Simulation summary

We ran optB88-vdW//rev-vdW-DF2 on the reaction Ru(dmbd)(CO)3* + O* → Ru(CO)3* + CH3C(CH2)C(CH3)CH2O* on Ru(10-15) precovered with 5.9 O per nm² (1.69 nm² cell, dmbd: 2,3-dimethylbutadiene) (remark: the same calculation in rev-vdW-DF2 missed its lab check on clean surfaces' barriers; the layer rearranges into a higher form than its reference, and a lower one may exist; the search may have missed a lower arrangement of the layer; only an estimate, as no saddle converged) and found that its transition-state energy relative to the separately adsorbed reactants is 1.90 eV.
We ran RPBE//rev-vdW-DF2 on the reaction Mo(C6H6)2* + O* → Mo(C6H6)* + cyclo[CH(O)CHCHCHCHCH]* on Mo(110) precovered with 4.6 O per nm² (1.75 nm² cell) (remark: the path may rise further; only an estimate, as no saddle converged) and found that its transition-state energy relative to the separately adsorbed reactants is 1.36 eV.
We ran rev-vdW-DF2 on Ir(CH2CHCH2)2* + O* → Ir(CH2CHCH2)* + CH2CH(CH2)O* on Ir(100) (remark: this method missed its lab check; only an estimate, as no saddle converged) and found that its transition-state energy relative to the separately adsorbed reactants is 3.01 eV.